Ga1 K5 O4 (No. 59)
functional: r2SCAN
electron density-of-states effective mass: 0.46 m₀
N$_{C}$ (300 K): 7.7e+18 cm⁻³
energy difference between the first and second conduction bands: 1.52 eV
effective mass (holes): 11 m₀
density-of-states mass m$_{d}$* for holes: 12 m₀
valence band effective density of states N$_{v}$ at 300 K: 1e+21 cm⁻³

K$_{2}$CuCr$_{2}$O$_{8}$·2H$_{2}$O (No. 2)
functional: r2SCAN
electron density-of-states effective mass: 20 m₀
N$_{C}$ (300 K): 2.3e+21 cm⁻³
splitting between the lowest CB and the next like-spin CB: 0.80 eV
density-of-states mass m$_{d}$* for holes: 22 m₀
valence band effective density of states N$_{v}$ at 300 K: 2.5e+21 cm⁻³
energy separation to the next valence band of the same spin: 0.34 eV

Cl2 Se1 Sr2 (No. 166)
functional: r²SCAN+rVV10
electron density-of-states effective mass: 1.6 m₀
N$_{C}$ (300 K): 5.3e+19 cm⁻³
energy difference between the first and second conduction bands: 1.70 eV
effective mass (holes): 2.0 m₀
density-of-states mass m$_{d}$* for holes: 4.4 m₀
valence band effective density of states N$_{v}$ at 300 K: 2.3e+20 cm⁻³

Br6 Co1 Hf1 (No. 163)
functional: r²SCAN+U+rVV10
electron density-of-states effective mass: 14 m₀
N$_{C}$ (300 K): 1.4e+21 cm⁻³
splitting between the lowest CB and the next like-spin CB: 0.52 eV
effective mass (holes): 3.9 m₀
density-of-states mass m$_{d}$* for holes: 7.8 m₀
valence band effective density of states N$_{v}$ at 300 K: 5.5e+20 cm⁻³

Ac2 Rb3 Se6 U1 (No. 12)
functional: r²SCAN+rVV10
electron density-of-states effective mass: 0.74 m₀
N$_{C}$ (300 K): 1.6e+19 cm⁻³
splitting between the lowest CB and the next like-spin CB: 0.26 eV
E$_{CBM}$(opposite spin) − E$_{CBM}$: 0.14 eV
effective mass (holes): 34 m₀
density-of-states mass m$_{d}$* for holes: 15 m₀

F12 Mg3 Pa1 Rb2 (No. 166)
functional: r2SCAN
electron density-of-states effective mass: 33 m₀
N$_{C}$ (300 K): 4.9e+21 cm⁻³
splitting between the lowest CB and the next like-spin CB: 0.00 eV
E$_{CBM}$(opposite spin) − E$_{CBM}$: 0.58 eV
density-of-states mass m$_{d}$* for holes: 26 m₀
valence band effective density of states N$_{v}$ at 300 K: 3.4e+21 cm⁻³

Br1 Cl3 Mg1 Rb2 (No. 71)
functional: r²SCAN+rVV10
electron density-of-states effective mass: 0.40 m₀
N$_{C}$ (300 K): 6.3e+18 cm⁻³
energy difference between the first and second conduction bands: 0.86 eV
effective mass (holes): 1.6 m₀
density-of-states mass m$_{d}$* for holes: 3.2 m₀
valence band effective density of states N$_{v}$ at 300 K: 1.4e+20 cm⁻³

Ca1 F5 Mn1 (No. 15)
functional: r²SCAN+U
electron density-of-states effective mass: 9.6 m₀
N$_{C}$ (300 K): 7.4e+20 cm⁻³
splitting between the lowest CB and the next like-spin CB: 2.04 eV
effective mass (holes): 4.1 m₀
density-of-states mass m$_{d}$* for holes: 8.3 m₀
valence band effective density of states N$_{v}$ at 300 K: 6e+20 cm⁻³

Fe1 O6 Ru1 Sr2 (No. 12)
functional: r²SCAN+U
electron density-of-states effective mass: 7.2 m₀
N$_{C}$ (300 K): 4.9e+20 cm⁻³
splitting between the lowest CB and the next like-spin CB: 0.04 eV
effective mass (holes): 2.4 m₀
density-of-states mass m$_{d}$* for holes: 7.8 m₀
valence band effective density of states N$_{v}$ at 300 K: 5.5e+20 cm⁻³

B2 Ba1 Se6 Si1 (No. 1)
functional: r2SCAN
electron density-of-states effective mass: 0.78 m₀
N$_{C}$ (300 K): 1.7e+19 cm⁻³
energy difference between the first and second conduction bands: 0.32 eV
effective mass (holes): 1.6 m₀
density-of-states mass m$_{d}$* for holes: 5.1 m₀
valence band effective density of states N$_{v}$ at 300 K: 2.9e+20 cm⁻³

gallium albite (NaGaSi$_{3}$O$_{8}$)
functional: r2SCAN
electron density-of-states effective mass: 0.50 m₀
N$_{C}$ (300 K): 8.9e+18 cm⁻³
energy difference between the first and second conduction bands: 2.45 eV
effective mass (holes): 7.4 m₀
density-of-states mass m$_{d}$* for holes: 11 m₀
valence band effective density of states N$_{v}$ at 300 K: 9.7e+20 cm⁻³

F2 O3 Se1 Zn2 (No. 62)
functional: r2SCAN
electron density-of-states effective mass: 8.2 m₀
N$_{C}$ (300 K): 5.9e+20 cm⁻³
energy difference between the first and second conduction bands: 0.00 eV
effective mass (holes): 4.6 m₀
density-of-states mass m$_{d}$* for holes: 12 m₀
valence band effective density of states N$_{v}$ at 300 K: 1e+21 cm⁻³